Relaxed structures from a DFT study of interstitial O near the interface of amorphous SiO2 on amorphous InGaZnO4

They can include metastable forms and reference structures, such as a clean host or a free molecule. Learned potentials proposed many of the starting structures, and made any amorphous part.

A periodic cell (Ga20In20O151Si35Zn20, charge +1, net moment 1 μB), relaxed in r2SCAN:
246
Lattice="11 0 0 0 11 0 0 0 26.3236" pbc="T T T"
Si 9.324 10.102 0.106
O 4.759 10.298 0.065
O 7.632 9.976 0.19
O 6.726 1.902 0.429
O 9.771 0.57 0.452
Zn 0.463 5.802 0.547
O 1.554 7.497 0.514
Zn 8.848 2.166 0.594
O 4.654 3.765 0.579
Ga 6.286 0.162 0.736
O 2.176 2.524 0.722
O 2.108 10.437 0.823
In 5.405 5.805 0.931
O 9.558 6.052 0.959
O 6.616 7.495 1.159
O 10.012 9.06 1.176
In 8.621 7.591 1.842
Ga 0.921 8.744 1.879
Zn 3.005 3.89 1.973
O 9.034 3.305 2.139
In 1.915 1.031 2.191
O 1.074 4.763 2.172
O 6.062 10.775 2.502
O 4.297 5.417 2.693
Zn 4.64 9.366 2.703
Ga 10.687 3.649 2.817
O 2.753 8.462 2.825
O 10.989 7.513 3.091
O 0.411 2.028 3.244
O 5.967 2.843 3.174
O 0.736 10.244 3.151
O 3.531 10.942 3.331
Zn 7.84 2.55 3.405
O 3.112 2.552 3.45
O 8.145 8.538 3.624
Ga 5.529 4.507 3.807
Zn 3.668 6.993 3.76
Zn 7.463 10.305 3.825
O 7 5.615 3.901
Zn 0.827 5.933 3.854
In 5.069 1.18 4.032
Ga 2.27 9.844 4.123
O 8.536 0.899 4.162
O 5.139 8.221 4.316
O 10.373 4.571 4.46
In 10.626 0.641 4.589
Zn 6.847 7.402 4.81
In 9.935 8.214 4.758
O 2.408 6.154 4.971
Ga 2.568 2.204 5.183
O 6.256 10.866 5.305
O 1.699 0.571 5.375
In 8.407 4.949 5.36
O 4.755 4.577 5.485
O 7.29 3.177 5.568
O 2.582 9.034 5.702
O 8.557 6.975 5.837
O 10.135 9.972 5.75
O 4.255 1.83 5.906
Zn 5.111 9.294 6.011
O 0.15 7.099 6.101
O 10.127 1.909 6.24
Zn 10.883 3.705 6.245
In 7.946 1.234 6.283
O 1.879 3.56 6.3
Ga 3.161 4.988 6.337
Ga 1.885 7.514 6.46
Ga 5.665 3.517 6.753
O 6.196 7.95 7.107
In 2.002 10.523 7.228
O 9.485 4.804 7.258
O 2.957 6.406 7.486
Ga 9.941 6.686 7.474
O 6.163 1.833 7.569
O 4.258 10.103 7.578
Ga 4.551 0.935 7.676
O 6.614 4.894 7.698
Zn 9.951 9.931 7.675
O 7.948 10.707 7.835
O 4.03 3.868 7.947
Ga 7.462 8.89 8.028
O 1.517 8.701 8.147
O 2.772 1.249 8.159
Zn 10.447 1.743 8.26
O 9.184 8.216 8.261
O 0.301 0.04 8.434
O 8.585 2.237 8.373
Ga 2.416 3.013 8.447
Zn 5.741 6.546 8.486
Ga 7.985 3.995 8.591
O 0.609 3.288 8.819
O 0.281 6.262 8.789
Ga 7.087 1.207 9.203
In 2.163 7.147 9.365
O 5.109 0.657 9.645
Ga 10.766 4.741 9.624
O 4.275 7.522 9.668
In 4.77 9.555 9.727
O 6.826 8.99 9.764
O 6.753 3.117 9.88
Zn 4.936 3.534 9.897
O 8.939 4.93 9.878
Zn 0.904 9.729 9.985
O 3.121 2.873 10.266
O 2.725 5.307 10.379
O 6.402 6.191 10.467
O 4.021 5.222 10.643
O 2.86 10.067 10.738
O 7.718 0.585 10.82
O 10.335 10.362 10.899
In 3.253 1.02 11.039
In 8.403 9.563 11.026
O 1.34 8.066 11.12
Ga 8.017 5.837 11.231
O 9.714 2.506 11.427
O 0.36 4.935 11.373
Ga 4.973 6.834 11.411
Zn 1.853 3.677 11.553
O 8.993 7.326 11.711
In 7.664 2.505 11.751
Ga 10.57 0.938 11.853
O 1.292 1.695 11.956
O 4.815 8.572 12.09
O 5.632 2.499 12.293
In 0.173 6.901 12.382
O 7.724 4.546 12.541
Zn 10.177 3.937 12.65
In 2.712 8.924 12.757
O 4.62 5.717 13.027
O 7.651 9.507 12.98
O 3.574 1.098 13.131
O 2.233 6.825 13.32
O 9.96 0.11 13.448
O 2.485 4.111 13.367
Si 5.091 1.552 13.544
O 5.943 0.17 13.641
Zn 8.566 7.894 13.642
Ga 5.791 9.239 13.588
O 10.173 5.585 13.701
O 10.463 8.422 13.716
O 1.399 10.219 13.742
Si 3.139 5.554 13.812
Zn 7.932 0.219 13.906
In 6.061 4.213 13.887
In 1.855 2.049 14.056
O 8.191 2.133 14.053
O 10.815 2.766 14.12
Si 10.87 9.926 14.155
O 6.613 7.705 14.364
O 4.082 9.223 14.528
O 5.149 2.57 14.766
Si 9.455 2.589 15.002
Si 9.737 5.502 15.256
O 3.434 5.567 15.408
O 6.376 5.291 15.54
O 8.635 6.702 15.479
O 9.069 4.067 15.572
Si 6.97 6.745 15.634
O 10.408 10.062 15.721
O 2.084 2.09 16.024
Si 4.042 9.725 16.089
O 9.75 1.582 16.226
O 0.036 5.729 16.157
O 5.399 10.593 16.258
O 7.913 10.803 16.412
O 2.741 10.587 16.469
Si 9.525 0.038 16.657
Si 3.595 5.096 16.963
O 6.588 7.459 17.021
O 4.422 3.736 17.059
O 4.164 8.515 17.136
Si 6.526 0.185 17.233
Si 2.462 1.043 17.167
O 6.321 1.779 17.402
O 2.1 4.933 17.585
Si 0.601 5.527 17.648
O 4.424 6.128 17.906
Si 5.209 7.528 17.876
O 3.792 1.432 18.026
Si 4.978 2.534 17.954
O 1.259 0.932 18.237
O 9.901 10.788 18.194
O 0.617 7.014 18.292
O 10.603 4.572 18.5
O 6.499 10.502 18.699
Si 10.904 0.729 19.068
O 10.066 2.096 19.29
O 5.71 8.073 19.327
O 5.381 3.106 19.422
O 2.636 8.124 19.624
Si 1.193 7.395 19.738
Si 10.341 3.604 19.77
Si 5.882 9.602 19.892
O 4.366 9.996 20.329
O 3.123 3.977 20.416
O 0.25 0.048 20.479
O 0.197 8.407 20.511
O 1.383 6.033 20.574
O 0.655 3.527 20.693
Si 4.706 3.86 20.668
O 9.116 4.15 20.705
O 5.226 5.388 20.857
Si 3.354 8.864 20.881
Si 1.795 4.569 21.091
O 6.749 9.767 21.238
Si 0.62 9.743 21.341
O 2.197 9.632 21.709
O 4.071 7.705 21.779
O 4.972 3.034 22.032
Si 5.019 6.428 22.078
Si 8.832 3.977 22.289
O 6.5 6.952 22.412
O 7.547 3.045 22.541
O 1.954 4.706 22.687
O 10.845 9.817 22.735
O 6.083 0.836 22.844
Si 6.764 10.368 22.765
O 8.912 8.042 22.861
Si 6.115 2.433 22.995
O 10.171 3.422 22.999
O 8.552 5.411 23.065
O 8.343 10.611 23.091
Si 7.859 6.891 23.238
O 4.391 5.587 23.346
Si 9.444 9.483 23.416
O 6.095 9.374 23.828
Si 2.941 5.064 23.897
O 5.783 2.868 24.527
Si 10.584 3.429 24.57
O 2.359 6.346 24.724
O 0.757 2.347 24.815
O 2.992 3.702 24.791
O 7.569 6.938 24.846
O 9.702 9.441 25.002
O 3.005 0.925 25.136
O 2.838 9.091 25.078
O 10.917 4.921 25.164
O 9.145 3.16 25.315
Si 2.264 2.376 25.427
In 8.71 5.258 25.609
In 6.17 8.464 25.63
Si 2.755 7.578 25.702
Si 3.158 10.477 25.902
Si 5.954 3.216 26.096
O 4.306 7.279 26.184
O 6.885 4.555 26.314

A periodic cell (Ga20In20O151Si35Zn20, charge +1, net moment 1 μB), relaxed in r2SCAN:
246
Lattice="11 0 0 0 11 0 0 0 26.3236" pbc="T T T"
Si 9.324 10.102 0.106
O 4.759 10.299 0.065
O 7.633 9.976 0.19
O 6.726 1.903 0.429
O 9.771 0.571 0.451
Zn 0.463 5.803 0.548
O 1.554 7.497 0.514
Zn 8.848 2.167 0.594
O 4.654 3.766 0.579
Ga 6.286 0.163 0.736
O 2.177 2.525 0.722
O 2.108 10.437 0.823
In 5.405 5.805 0.93
O 9.558 6.052 0.959
O 6.616 7.496 1.159
O 10.013 9.06 1.176
In 8.621 7.592 1.842
Ga 0.922 8.745 1.879
Zn 3.005 3.89 1.973
O 9.034 3.305 2.139
In 1.915 1.031 2.192
O 1.074 4.764 2.172
O 6.062 10.775 2.502
O 4.297 5.418 2.693
Zn 4.64 9.367 2.703
Ga 10.686 3.649 2.817
O 2.754 8.462 2.825
O 10.99 7.514 3.091
O 0.412 2.029 3.244
O 5.967 2.843 3.174
O 0.736 10.245 3.151
O 3.531 10.942 3.331
Zn 7.84 2.55 3.405
O 3.112 2.552 3.45
O 8.146 8.539 3.624
Ga 5.529 4.507 3.807
Zn 3.668 6.993 3.76
Zn 7.462 10.305 3.825
O 7 5.615 3.9
Zn 0.826 5.934 3.854
In 5.069 1.181 4.032
Ga 2.27 9.845 4.123
O 8.536 0.899 4.162
O 5.139 8.221 4.315
O 10.373 4.571 4.46
In 10.626 0.642 4.59
Zn 6.847 7.402 4.809
In 9.935 8.214 4.758
O 2.408 6.155 4.97
Ga 2.568 2.204 5.183
O 6.255 10.866 5.305
O 1.7 0.571 5.375
In 8.407 4.949 5.359
O 4.754 4.578 5.484
O 7.289 3.177 5.568
O 2.582 9.034 5.702
O 8.556 6.976 5.836
O 10.137 9.972 5.75
O 4.256 1.832 5.906
Zn 5.111 9.294 6.011
O 0.149 7.098 6.101
O 10.127 1.909 6.24
Zn 10.883 3.705 6.245
In 7.946 1.235 6.284
O 1.879 3.56 6.3
Ga 3.161 4.989 6.337
Ga 1.884 7.515 6.46
Ga 5.664 3.517 6.753
O 6.196 7.95 7.107
In 2.002 10.523 7.228
O 9.484 4.804 7.259
O 2.957 6.406 7.485
Ga 9.94 6.686 7.474
O 6.163 1.834 7.569
O 4.258 10.103 7.578
Ga 4.551 0.935 7.676
O 6.612 4.894 7.698
Zn 9.95 9.932 7.675
O 7.949 10.707 7.834
O 4.03 3.869 7.946
Ga 7.462 8.89 8.028
O 1.517 8.701 8.146
O 2.771 1.25 8.158
Zn 10.446 1.743 8.261
O 9.184 8.216 8.261
O 0.301 0.041 8.435
O 8.585 2.238 8.373
Ga 2.415 3.014 8.447
Zn 5.74 6.547 8.486
Ga 7.985 3.995 8.591
O 0.608 3.288 8.818
O 0.281 6.261 8.789
Ga 7.086 1.208 9.204
In 2.162 7.147 9.365
O 5.109 0.658 9.645
Ga 10.766 4.74 9.624
O 4.275 7.522 9.668
In 4.769 9.556 9.727
O 6.826 8.991 9.764
O 6.753 3.118 9.881
Zn 4.936 3.535 9.896
O 8.939 4.931 9.879
Zn 0.903 9.73 9.985
O 3.12 2.873 10.265
O 2.725 5.308 10.378
O 6.402 6.193 10.467
O 4.021 5.223 10.642
O 2.86 10.068 10.738
O 7.718 0.586 10.82
O 10.335 10.363 10.899
In 3.253 1.021 11.039
In 8.402 9.564 11.026
O 1.339 8.066 11.119
Ga 8.016 5.837 11.231
O 9.714 2.506 11.427
O 0.36 4.935 11.373
Ga 4.972 6.834 11.411
Zn 1.854 3.678 11.553
O 8.993 7.326 11.711
In 7.664 2.506 11.751
Ga 10.569 0.938 11.853
O 1.291 1.696 11.956
O 4.814 8.573 12.089
O 5.632 2.499 12.293
In 0.172 6.902 12.381
O 7.722 4.546 12.541
Zn 10.178 3.937 12.65
In 2.711 8.924 12.757
O 4.619 5.717 13.027
O 7.65 9.508 12.98
O 3.574 1.097 13.131
O 2.233 6.825 13.32
O 9.96 0.11 13.447
O 2.485 4.112 13.367
Si 5.09 1.552 13.544
O 5.943 0.17 13.642
Zn 8.566 7.894 13.642
Ga 5.791 9.239 13.588
O 10.173 5.585 13.7
O 10.463 8.422 13.716
O 1.399 10.22 13.741
Si 3.139 5.555 13.812
Zn 7.932 0.22 13.905
In 6.06 4.213 13.887
In 1.855 2.05 14.056
O 8.191 2.133 14.052
O 10.815 2.766 14.12
Si 10.869 9.927 14.155
O 6.613 7.705 14.363
O 4.082 9.223 14.528
O 5.148 2.57 14.766
Si 9.454 2.59 15.002
Si 9.737 5.502 15.256
O 3.434 5.567 15.407
O 6.375 5.291 15.541
O 8.635 6.702 15.479
O 9.069 4.067 15.572
Si 6.97 6.746 15.634
O 10.407 10.063 15.721
O 2.084 2.09 16.024
Si 4.042 9.725 16.09
O 9.749 1.582 16.226
O 0.036 5.729 16.157
O 5.399 10.593 16.258
O 7.913 10.803 16.412
O 2.741 10.588 16.469
Si 9.525 0.038 16.657
Si 3.595 5.097 16.963
O 6.588 7.46 17.02
O 4.422 3.736 17.059
O 4.163 8.515 17.136
Si 6.526 0.185 17.233
Si 2.462 1.043 17.167
O 6.32 1.779 17.402
O 2.1 4.933 17.585
Si 0.601 5.527 17.648
O 4.425 6.128 17.906
Si 5.208 7.529 17.876
O 3.792 1.432 18.026
Si 4.978 2.534 17.954
O 1.259 0.933 18.237
O 9.901 10.788 18.194
O 0.617 7.014 18.292
O 10.603 4.571 18.499
O 6.499 10.502 18.699
Si 10.904 0.729 19.068
O 10.066 2.096 19.291
O 5.71 8.074 19.326
O 5.381 3.106 19.422
O 2.636 8.124 19.624
Si 1.193 7.395 19.738
Si 10.342 3.603 19.77
Si 5.882 9.603 19.892
O 4.366 9.996 20.329
O 3.124 3.978 20.416
O 0.25 0.047 20.479
O 0.197 8.407 20.511
O 1.382 6.033 20.574
O 0.656 3.527 20.693
Si 4.707 3.86 20.667
O 9.117 4.151 20.705
O 5.227 5.388 20.857
Si 3.354 8.864 20.881
Si 1.795 4.569 21.091
O 6.749 9.768 21.238
Si 0.62 9.742 21.341
O 2.197 9.631 21.709
O 4.071 7.705 21.779
O 4.972 3.034 22.032
Si 5.019 6.428 22.078
Si 8.832 3.978 22.289
O 6.5 6.953 22.413
O 7.548 3.045 22.54
O 1.954 4.706 22.687
O 10.845 9.817 22.735
O 6.083 0.836 22.844
Si 6.764 10.369 22.765
O 8.912 8.042 22.861
Si 6.116 2.433 22.995
O 10.172 3.422 22.999
O 8.552 5.411 23.066
O 8.344 10.611 23.091
Si 7.859 6.891 23.238
O 4.391 5.587 23.345
Si 9.444 9.483 23.416
O 6.095 9.374 23.828
Si 2.941 5.065 23.897
O 5.784 2.869 24.527
Si 10.584 3.43 24.57
O 2.36 6.346 24.724
O 0.757 2.348 24.816
O 2.993 3.702 24.791
O 7.569 6.939 24.846
O 9.702 9.441 25.002
O 3.005 0.925 25.137
O 2.838 9.092 25.078
O 10.917 4.921 25.164
O 9.145 3.161 25.314
Si 2.265 2.377 25.427
In 8.71 5.258 25.609
In 6.17 8.465 25.63
Si 2.755 7.578 25.702
Si 3.158 10.477 25.902
Si 5.954 3.217 26.096
O 4.306 7.28 26.184
O 6.886 4.556 26.314

A periodic cell (Ga20In20O151Si35Zn20, charge +1, net moment 1 μB), relaxed in r2SCAN:
246
Lattice="11 0 0 0 11 0 0 0 26.3236" pbc="T T T"
O 6.885 4.561 0.001
Si 9.334 10.106 0.097
O 4.751 10.313 0.095
O 7.64 9.989 0.176
O 9.782 0.574 0.449
O 6.744 1.916 0.458
Zn 0.473 5.814 0.544
O 1.564 7.506 0.52
Zn 8.866 2.172 0.616
O 4.654 3.771 0.597
Ga 6.297 0.174 0.733
O 2.167 2.531 0.731
O 2.098 10.44 0.831
In 5.417 5.823 0.923
O 9.572 6.062 0.978
O 6.651 7.498 1.158
O 10.022 9.066 1.169
In 8.647 7.596 1.89
Ga 0.933 8.773 1.88
Zn 3.032 3.906 1.968
In 1.928 1.041 2.199
O 9.087 3.308 2.159
O 1.109 4.789 2.172
O 6.074 10.813 2.502
O 4.331 5.453 2.691
Zn 4.639 9.413 2.682
Ga 10.732 3.675 2.837
O 2.739 8.495 2.829
O 10.987 7.544 3.1
O 6.017 2.896 3.174
O 0.743 10.279 3.171
O 0.485 2.076 3.309
O 3.535 10.968 3.35
O 3.168 2.571 3.443
Zn 7.882 2.584 3.436
Zn 3.692 7.033 3.745
O 8.171 8.576 3.659
Ga 5.594 4.569 3.788
Zn 0.863 5.979 3.845
Zn 7.476 10.344 3.821
O 7.057 5.687 3.906
In 5.075 1.243 4.015
Ga 2.276 9.862 4.144
O 8.573 0.922 4.175
O 5.15 8.274 4.272
O 10.419 4.617 4.47
In 10.657 0.667 4.615
In 9.974 8.25 4.789
Zn 6.864 7.458 4.856
O 2.437 6.197 4.955
Ga 2.572 2.229 5.162
O 6.264 10.941 5.282
O 1.731 0.596 5.421
In 8.462 5.002 5.366
O 4.815 4.635 5.458
O 7.35 3.234 5.56
O 2.588 9.064 5.729
O 10.171 10.005 5.78
O 4.254 1.88 5.917
O 8.62 7.008 5.873
Zn 5.109 9.386 5.939
O 0.201 7.143 6.146
O 10.163 1.96 6.237
In 7.979 1.276 6.288
O 1.927 3.595 6.283
Zn 10.933 3.751 6.258
Ga 3.197 5.025 6.274
Ga 1.922 7.56 6.538
Ga 5.712 3.579 6.737
O 6.239 8.006 6.944
O 9.537 4.838 7.291
In 2.066 10.557 7.276
O 6.208 1.9 7.536
O 3.001 6.399 7.478
Ga 9.985 6.727 7.506
O 4.273 10.183 7.52
Ga 4.597 1.006 7.659
O 6.657 4.967 7.681
Zn 9.952 10.003 7.706
O 7.962 10.717 7.803
O 4.105 3.985 7.907
Ga 7.49 8.892 7.954
Zn 10.508 1.79 8.239
O 1.653 8.689 8.244
O 2.841 1.326 8.309
Zn 5.606 6.588 8.265
O 9.215 8.257 8.272
O 0.357 0.077 8.42
O 8.625 2.253 8.367
Ga 2.512 3.134 8.444
Ga 8.02 4.015 8.577
O 0.677 3.349 8.76
O 0.301 6.318 8.865
Ga 7.08 1.264 9.213
In 2.28 7.02 9.448
O 4.409 7.57 9.483
O 5.189 0.655 9.591
Ga 10.775 4.738 9.608
O 6.839 8.909 9.69
In 4.805 9.574 9.661
O 6.776 3.146 9.858
Zn 5.058 4.039 9.928
O 8.936 4.958 9.892
Zn 0.958 9.648 9.934
O 3.29 3.15 10.255
O 6.122 5.81 10.552
O 2.912 10.148 10.634
O 7.782 0.58 10.794
In 3.226 1.175 10.797
O 3.232 5.732 10.791
O 10.327 10.233 10.781
In 8.374 9.519 10.95
Ga 7.858 5.74 11.225
O 1.445 8.085 11.245
O 9.774 2.506 11.338
O 0.471 4.972 11.314
Ga 4.699 6.698 11.356
Zn 2.282 4.221 11.515
Ga 10.554 0.867 11.656
In 7.732 2.524 11.714
O 8.856 7.247 11.668
O 1.292 1.5 11.784
O 4.721 8.435 12.092
In 10.985 6.943 12.163
O 5.709 2.412 12.285
Zn 10.477 3.84 12.589
O 7.738 4.503 12.579
In 2.74 9.313 12.656
O 3.61 0.912 12.917
O 7.593 9.403 12.89
O 4.603 5.46 13.144
O 9.867 0.07 13.279
O 2.47 3.847 13.423
Si 5.073 1.442 13.458
O 2.131 6.399 13.476
Ga 5.759 9.135 13.548
O 5.941 0.074 13.631
O 10.295 5.546 13.626
Zn 8.526 7.856 13.632
O 10.45 8.434 13.6
Zn 7.89 0.184 13.734
O 1.313 10.39 13.783
In 1.801 1.715 13.894
In 6.161 4.023 13.941
O 8.154 2.1 14.012
Si 3.259 5.133 13.99
O 10.828 2.624 14.062
O 2.333 7.541 14.138
Si 10.776 9.95 14.069
O 6.576 7.673 14.432
O 4.068 9.317 14.487
O 5.029 2.447 14.704
Si 9.453 2.531 14.927
Si 9.796 5.455 15.161
O 8.658 6.638 15.365
O 9.11 4.027 15.463
O 6.411 5.191 15.545
O 3.404 5.392 15.546
Si 6.991 6.651 15.633
O 10.28 10.037 15.618
O 2.179 1.892 15.858
O 0.051 5.658 16.139
Si 4.045 9.656 16.093
O 9.702 1.549 16.182
O 5.357 10.567 16.309
O 7.87 10.756 16.45
Si 9.471 0.011 16.625
O 2.712 10.416 16.569
O 4.25 8.354 17.009
Si 2.462 0.948 17.109
Si 3.568 5 17.116
O 6.663 7.283 17.078
O 4.404 3.653 17.163
Si 6.501 0.145 17.264
O 6.305 1.739 17.443
O 2.057 4.871 17.698
Si 0.552 5.471 17.657
Si 5.254 7.429 17.875
O 3.763 1.33 18.023
Si 4.948 2.429 18.027
O 4.42 6.056 18
O 1.219 0.984 18.142
O 9.922 10.748 18.14
O 0.551 6.967 18.28
O 10.534 4.525 18.491
O 6.484 10.474 18.735
Si 10.909 0.707 19.013
O 10.043 2.046 19.294
O 5.707 8.039 19.314
O 5.329 2.97 19.511
O 2.583 8.088 19.586
Si 1.137 7.365 19.719
Si 10.307 3.557 19.771
Si 5.854 9.56 19.903
O 4.327 9.938 20.313
O 0.31 0.013 20.405
O 3.106 3.991 20.444
O 0.145 8.384 20.487
O 1.328 6.017 20.578
O 0.632 3.509 20.685
Si 4.68 3.805 20.718
O 9.081 4.093 20.708
O 5.268 5.313 20.88
Si 3.317 8.801 20.853
Si 1.758 4.561 21.101
Si 0.6 9.715 21.307
O 6.701 9.732 21.261
O 4.047 7.632 21.724
O 2.166 9.55 21.705
O 4.906 3.004 22.102
Si 5.017 6.384 22.068
Si 8.799 3.951 22.295
O 6.481 6.947 22.417
O 7.505 3.032 22.558
O 1.917 4.704 22.698
O 10.8 9.843 22.683
Si 6.726 10.347 22.779
O 6.049 0.815 22.863
O 8.9 8.034 22.86
Si 6.082 2.41 23.03
O 10.141 3.402 23.009
O 8.536 5.399 23.044
O 8.303 10.595 23.103
Si 7.849 6.877 23.23
O 4.374 5.565 23.34
Si 9.426 9.482 23.404
O 6.053 9.358 23.846
Si 2.922 5.062 23.898
O 5.771 2.842 24.565
Si 10.57 3.434 24.575
O 2.362 6.352 24.728
O 0.745 2.353 24.824
O 2.978 3.706 24.802
O 7.57 6.925 24.84
O 9.715 9.452 24.988
O 2.994 0.929 25.147
O 2.841 9.099 25.085
O 10.909 4.93 25.16
O 9.138 3.173 25.336
Si 2.252 2.379 25.435
In 8.714 5.271 25.633
In 6.193 8.462 25.642
Si 2.761 7.584 25.706
Si 3.155 10.482 25.912
Si 5.957 3.217 26.123
O 4.314 7.29 26.186

A periodic cell (Ga20In20O151Si35Zn20, charge +1, net moment 1 μB), relaxed in r2SCAN:
246
Lattice="11 0 0 0 11 0 0 0 26.3236" pbc="T T T"
Si 9.323 10.093 0.11
O 4.742 10.292 0.091
O 7.631 9.978 0.178
O 6.724 1.897 0.406
O 9.775 0.56 0.461
Zn 0.455 5.794 0.548
O 1.553 7.483 0.5
Zn 8.838 2.152 0.59
O 4.647 3.756 0.571
Ga 6.284 0.162 0.725
O 2.165 2.506 0.712
O 2.076 10.42 0.788
In 5.415 5.805 0.908
O 9.551 6.032 0.98
O 6.633 7.491 1.165
O 10.004 9.047 1.177
Zn 3.022 3.88 1.944
In 8.63 7.58 1.88
Ga 0.928 8.75 1.855
In 1.891 1.014 2.167
O 9.056 3.241 2.166
O 1.073 4.731 2.156
O 6.08 10.8 2.495
O 4.33 5.415 2.669
Zn 4.644 9.389 2.666
Ga 10.698 3.622 2.838
O 2.742 8.472 2.798
O 10.991 7.498 3.062
O 0.744 10.267 3.111
O 6.03 2.852 3.162
O 0.474 2.041 3.331
O 3.526 10.954 3.281
Zn 7.88 2.481 3.446
O 3.164 2.561 3.425
Zn 3.701 7.01 3.701
O 8.175 8.553 3.669
Ga 5.584 4.522 3.769
Zn 0.823 5.91 3.813
O 7.04 5.642 3.913
Zn 7.424 10.297 3.859
In 5.043 1.22 3.989
Ga 2.269 9.858 4.095
O 8.572 0.84 4.233
O 5.159 8.24 4.252
O 10.372 4.548 4.477
In 10.654 0.622 4.638
In 9.979 8.17 4.759
O 2.422 6.143 4.872
Zn 6.856 7.417 4.865
Ga 2.558 2.227 5.139
O 6.187 10.919 5.281
O 1.762 0.576 5.362
O 4.795 4.582 5.434
In 8.42 4.949 5.373
O 7.296 3.169 5.602
O 2.675 9.038 5.658
O 10.608 9.838 5.725
O 4.258 1.9 5.902
O 8.625 6.965 5.856
Zn 5.08 9.327 5.957
O 0.216 7.017 6.097
Ga 3.173 4.967 6.219
In 7.916 1.247 6.348
O 10.117 1.877 6.304
O 1.866 3.576 6.252
Zn 10.874 3.674 6.283
Ga 1.936 7.522 6.366
Ga 5.657 3.528 6.735
O 6.257 7.956 6.941
In 2.026 10.488 7.187
O 9.474 4.784 7.295
O 3.153 6.461 7.28
Ga 10.036 6.632 7.498
O 8.187 10.517 7.465
Ga 4.499 0.983 7.63
O 6.123 1.845 7.631
Zn 10.037 9.827 7.567
O 4.265 10.156 7.551
O 6.607 4.916 7.686
O 3.982 3.927 7.891
Ga 7.546 8.844 7.898
O 2.74 1.263 8.186
O 1.615 8.643 8.18
Zn 10.357 1.705 8.323
O 9.253 8.132 8.289
O 0.319 0.027 8.37
Zn 5.755 6.618 8.37
O 8.486 2.231 8.462
Ga 2.392 3.033 8.452
Ga 7.991 4.041 8.615
O 0.445 6.131 8.746
O 0.567 3.252 8.805
In 2.418 6.878 9.171
Ga 6.806 1.489 9.417
O 4.417 7.63 9.469
O 6.847 9.115 9.6
O 5.008 0.712 9.709
Ga 10.803 4.708 9.694
In 4.734 9.625 9.709
Zn 4.846 4.09 9.823
Zn 0.87 9.809 9.824
O 6.63 3.314 9.948
O 8.965 4.926 9.943
O 3.123 3.031 10.256
O 6.312 6.146 10.449
O 3.533 5.538 10.522
O 2.742 10.113 10.726
O 10.277 10.442 10.771
O 7.64 0.714 10.868
In 8.339 9.678 10.911
In 3.132 1.12 10.981
O 0.708 8.194 11.026
O 2.024 7.76 11.095
Ga 7.93 5.83 11.257
Ga 4.782 6.756 11.3
O 0.527 5.02 11.385
O 9.745 2.525 11.454
Zn 2.377 4.306 11.515
O 8.972 7.26 11.752
Ga 10.573 0.923 11.87
In 7.712 2.656 11.855
O 1.269 1.628 12.002
O 4.755 8.531 12.063
O 5.674 2.476 12.358
Zn 10.588 3.796 12.644
O 7.541 4.632 12.607
In 0.061 6.821 12.575
O 7.579 9.489 12.838
In 2.786 9.006 12.887
O 3.584 1.023 13.068
O 4.49 5.772 13.074
O 9.913 0.01 13.401
Si 5.077 1.509 13.549
O 2.408 4.2 13.456
O 2.091 6.905 13.49
Zn 8.47 7.894 13.589
Ga 5.779 9.202 13.55
O 5.93 0.129 13.71
O 10.136 5.394 13.728
Zn 7.909 0.2 13.787
O 10.36 8.364 13.811
O 1.341 10.137 13.781
In 5.871 4.231 13.89
Si 3.058 5.65 13.928
In 1.914 2.061 14.016
O 8.21 2.087 14.044
O 10.839 2.659 14.188
Si 10.812 9.871 14.191
O 6.641 7.752 14.418
O 4.11 9.196 14.575
O 5 2.542 14.766
Si 9.448 2.53 15.029
Si 9.693 5.407 15.286
O 6.291 5.298 15.53
O 3.393 5.642 15.506
O 8.607 6.613 15.486
O 9.043 3.98 15.641
Si 6.957 6.717 15.653
O 10.37 10.043 15.748
O 2.108 2.057 15.989
Si 4.05 9.703 16.142
O 0.009 5.679 16.162
O 9.71 1.534 16.264
O 5.382 10.588 16.316
O 2.733 10.55 16.493
O 7.891 10.75 16.502
Si 9.494 10.998 16.708
Si 3.57 5.109 17.039
O 4.394 3.743 17.077
O 6.592 7.407 17.059
Si 2.46 1.029 17.152
O 4.172 8.477 17.165
Si 6.511 0.185 17.282
O 6.309 1.786 17.401
O 2.071 4.928 17.643
Si 0.566 5.515 17.661
Si 5.219 7.503 17.92
O 3.782 1.422 18.023
Si 4.962 2.531 17.954
O 4.416 6.113 17.996
O 1.246 0.952 18.213
O 9.918 10.752 18.234
O 0.576 7.01 18.291
O 10.568 4.561 18.51
O 6.457 10.54 18.764
Si 10.917 0.724 19.075
O 10.059 2.077 19.305
O 5.362 3.094 19.425
O 5.723 8.076 19.356
O 2.604 8.11 19.633
Si 1.151 7.396 19.738
Si 10.329 3.588 19.779
Si 5.861 9.603 19.933
O 3.121 4.028 20.41
O 4.338 9.968 20.367
O 0.309 0.061 20.484
O 0.163 8.423 20.502
O 1.323 6.038 20.586
O 0.654 3.52 20.69
Si 4.699 3.858 20.669
O 9.103 4.135 20.71
O 5.268 5.365 20.875
Si 3.329 8.827 20.901
Si 1.776 4.581 21.089
Si 0.611 9.741 21.348
O 6.732 9.76 21.275
O 2.176 9.579 21.747
O 4.049 7.657 21.778
O 4.938 3.013 22.027
Si 5.023 6.405 22.088
Si 8.812 3.968 22.292
O 6.488 6.963 22.435
O 7.521 3.044 22.536
O 1.944 4.704 22.685
O 10.813 9.841 22.726
Si 6.739 10.366 22.796
O 6.059 0.833 22.861
O 8.904 8.042 22.866
Si 6.09 2.431 22.992
O 10.151 3.409 23.002
O 8.541 5.406 23.062
O 8.315 10.607 23.134
Si 7.856 6.887 23.244
O 4.395 5.555 23.35
Si 9.43 9.484 23.426
Si 2.939 5.046 23.893
O 6.055 9.378 23.854
O 5.762 2.878 24.52
Si 10.573 3.421 24.569
O 2.367 6.328 24.722
O 0.743 2.335 24.809
O 2.981 3.682 24.784
O 7.575 6.934 24.853
O 9.712 9.432 25.007
O 2.999 0.909 25.122
O 2.846 9.075 25.063
O 10.909 4.914 25.161
O 9.137 3.157 25.322
Si 2.253 2.356 25.415
In 8.711 5.257 25.618
In 6.181 8.458 25.642
Si 2.759 7.564 25.694
Si 3.149 10.461 25.889
Si 5.947 3.211 26.087
O 4.311 7.275 26.181
O 6.883 4.548 26.309
